HSE06 predicts that an O vacancy near the interface of amorphous Al2O3 on amorphous InGa3Zn2O8 (2.8 Å into the amorphous InGa3Zn2O8 from interface 2, at a site bonded to 3 Ga + 1 Zn) (remark: one site in one model; one charge is only metastable; the glass itself may hold the carrier; a lower structure may be missing; this method missed its lab check) has an ε(+2/0) − E_VBM, a-InGa₃Zn₂O₈ of 3.24 eV, an energy from the +2/0 transition level up to the amorphous InGa₃Zn₂O₈ CBM of -0.38 eV, an ε(+2/0) − E_VBM, a-Al₂O₃ of 2.85 eV and an energy from the +2/0 transition level up to the amorphous Al₂O₃ CBM of 2.58 eV. HSE06 predicts that oxygen vacancy near the a-HfO₂/a-InGa₃Zn₂O₈ interface (6.3 Å into the amorphous InGa3Zn2O8 from interface 1) (remark: one site in one model; a metastable level; this method missed its lab check) has an ε(+1/0) − E_VBM, a-InGa₃Zn₂O₈ of 1.34 eV.